Simulation summary

Formula, Case, Method, Remark, Result
"hydroxylated (101) surface of α-cristobalite SiO2, 4.9 OH nm⁻², all single silanols", "reaction O-AlMe(OiPr)* + NH3 → O-Al(NH2)(OiPr)* + CH4 (co-reactant's ligand exchange; following O-H* + AlMe2(OiPr) → O-AlMe(OiPr)* + CH4; the grafted Al is bonded to one O and one OH of the surface), 1.63 nm² cell", transition-state theory on rev-vdW-DF2//r2SCAN+rVV10, r2SCAN+rVV10 missed its lab check on barriers, "log10 of the rate of crossing the barrier in s⁻¹ (from the gas at 1 Torr, per free site, 100 °C) -7.3; log10 of the rate of crossing the barrier in s⁻¹ (from the gas at 1 Torr, per free site, 200 °C) -5.2; log10 of the rate of crossing the barrier in s⁻¹ (from the gas at 1 Torr, per free site, 300 °C) -3.8; log10 of the rate of crossing the barrier in s⁻¹ (from the gas at 1 Torr, per free site, 400 °C) -2.8; log10 of the rate constant of crossing the barrier in s⁻¹ (from the adsorbed state, 100 °C) -6.4; log10 of the rate constant of crossing the barrier in s⁻¹ (from the adsorbed state, 200 °C) -2.3"
amorphous In-Ga-Zn oxide (In:Ga:Zn = 2:1:1), "Zn atom (with a share of the trapped electrons; neighbours O at 1.92, 2.00 and 2.18 Å; nearest metal Ga at 2.34 Å; 4.05 Å from the defect) at interstitial H (charge -1; as a hydroxyl; nearest metals Ga at 2.4 Å, In at 2.7 Å, In at 2.7 Å, In at 2.8 Å and In at 2.8 Å)", LAK ΔSCF on r2SCAN geometries, "not checked against measurements; a learned potential made the glass; metals trap two of the electrons, and in HSE06 such forms are almost never as stable as charge +1; without the cell's charged background, about 0.2 eV higher per unit of positive charge", core-level Zn 2p binding-energy shift (relative to its element's mean in the defect-free film) -0.10 eV
bare Ru(0001), "inhibitor layer of ethanethiol (bound by EtSH → C2H5S* + ½ H2), 1.57 nm² cell", rev-vdW-DF2//r2SCAN+rVV10, r2SCAN+rVV10 missed its lab check on layers' densities and losses, reaction energy per added molecule (from 4.4 to 5.1 per nm²) -1.58 eV; reaction energy per added molecule (from 5.1 to 5.7 per nm²) -1.34 eV; reaction energy per added molecule (from 5.7 to 6.3 per nm²) -0.95 eV; reaction energy per added molecule (from 6.3 to 7 per nm²) -0.23 eV
baddeleyite-type hafnium(IV) oxide, "N dopant on an O site, on the O site with 3 Hf neighbours at a mean 2.08 Å, net spin 1 μB at charge +2 and 0 μB at charge +1, in a metastable form at charge +2", r2SCAN meta-GGA, one charge is never the lowest (negative U), mass-weighted displacement ΔQ between the charge states (+2/+1) 2.55 amu^½ Å; largest displacement of an atom between the charge states (+2/+1) 0.17 Å
Ir(111) with 25% of its top-layer atoms replaced by Si, -, RPBE, the added element's arrangement is assumed, work function 5.14 eV
a-InGaZnO (In:Ga:Zn = 3:1:1), "O atom (bonded to 2 In, 1 Ga and 1 Zn; 2.76 Å from the defect) at an O vacancy (charge +2; the missing O was bonded to 2 In and 2 Zn; nearest metals Zn at 2.2 Å, In at 2.4 Å, In at 2.5 Å, Zn at 2.7 Å and Ga at 3.4 Å)", LAK on r2SCAN geometries, such values missed their lab check; a learned potential made the glass, quadrupole coupling C_Q of ¹⁷O 2.77 MHz
process Br2 + Ga(OH)2(SbH2)(H2O) → SbH2Br + GaBr(OH)2(H2O) in the aqueous phase, "undissociated molecules at 1 mol/L in pure water, no explicit solvent", LC-ωPBE-D3(BJ)/SMD//B3LYP-D4, checked against only a few measurements, Gibbs energy of reaction at 25 °C -262.5 kJ/mol
amorphous In-Zn oxide (In:Zn = 5:1), "Zn atom (bonded to 4 O; to 5 O without the defect; 2.23 Å from the defect) at an O vacancy (charge +2; the missing O was bonded to 4 In and 1 Zn; nearest metals Zn at 2.2 Å, In at 2.5 Å, In at 2.6 Å, In at 2.7 Å and In at 2.8 Å)", HSE06 on r2SCAN geometries, such values missed their lab check; a learned potential made the glass, quadrupole coupling C_Q of ⁶⁷Zn 19.2 MHz